Formula  System  Functional  Remark  Vacuum level offset ΔE$_{vac}$ (positive polar face minus negative polar face) [eV]
Pca2_1 ZrO$_2$ (001) slab in vacuum (6 cation layers)  polar axis ∥ c, H$_2$O coverage of 2 per 27 Å² cell on each face, face signs from as-cut P  LDA on r2SCAN+rVV10 geometries  not checked against measurements; the film left that phase as it relaxed, and what it became depends on the search; sensitive to the arrangement of H  -0.35
Pca2_1 HfO$_2$ (111) slab in vacuum (5 cation layers)  polarization along c, H$_2$O adsorbed on both sides, 5 per side per 45 Å² surface cell  PBEsol on r2SCAN+rVV10 geometries  not checked against measurements; some molecules are loosely bound and turn easily; sensitive to the arrangement of H  -2.98
Pca2_1 Hf$_{0.5}$Zr$_{0.5}$O$_2$ (001) slab in vacuum (6 cation layers)  polar axis c, Hf and Zr in alternate planes, at +1.5% biaxial strain, with 1 × (OH⁻ added on the positive face and H⁺ added on the negative face) per 27 Å² cell  PBEsol on r2SCAN+rVV10 geometries  not checked against measurements; sensitive to the arrangement of H  0.36